| Crystal | System | Functional | Remark | Result |
|---|---|---|---|---|
| a shorted capacitor of polar (Pca21) HfO2 (001) between Ta(110) electrodes | 8 cation planes thick, bcc Ta strained to fit the film, abrupt single-domain model, polarization counted from cubic fluorite, planes counted from the interface that the polarization points away from | r²SCAN+rVV10 | not checked against measurements | LDOS at E_F (cation plane 7) 0.012 per eV per cation; LDOS at E_F (cation plane 8) 0.22 per eV per cation |
| the gas-phase dissociative electron attachment e⁻ + Ga(OH) → Ga⁻ + OH | - | PBE0-D3(BJ)//ωB97X-D3(BJ) | not checked against measurements; an atom's spin-orbit lowering may be too small | minimum energy thermochemically required for the reaction at 0 K 4.21 eV |
| gas-phase reaction WF6 + Si(OSiH3)3 → WF5 + SiF(OSiH3)3 | second reactant: a molecular model of an E′ centre, which is a threefold Si with an unpaired electron; surface modeled: silica | PW6B95-D3(BJ)//ωB97X-D3(BJ) | not checked against measurements; strong spin-orbit coupling is left out | enthalpy of reaction at 298 K -185.6 kJ mol⁻¹ |
| monoclinic (P21/c) Hf0.5Zr0.5O2 with Gd on 6.25% of the cation sites and compensating vacancies on 1.56% of the O sites | clamped to the polar phase's (001) plane at -1% biaxial strain, in its own lowest orientation, one quasi-random Hf15Zr15Gd2O63 cell | r²SCAN+rVV10 | - | effective coordination number (ECN) of Gd 6.8; mean bond length of gadolinium atoms 2.281 angstrom; effective coordination number (ECN) of Hf 6.5; mean bond length of hafnium atoms 2.113 angstrom; effective coordination number (ECN) of Zr 6.6; mean bond length of zirconium atoms 2.127 angstrom |